Computed values

Formula & Case & Theory & Remark & C_Q(¹⁷O) [MHz] \\
\hline
amorphous InGaZnO4 (cooled at 270 K/ps) & O atom (bonded to 2 In and 1 Ga; 3.80 Å from the defect) at an O vacancy (charge 0; the missing O was bonded to 2 In and 1 Ga; nearest metals In at 1.7 Å, In at 1.8 Å, Ga at 2.4 Å, Ga at 3.5 Å and In at 3.7 Å) & LAK on r²SCAN geometries & such values missed their lab check; a learned potential made the glass; includes a lasting rearrangement of the glass; the sign means little, as η is near 1 & 4.71 \\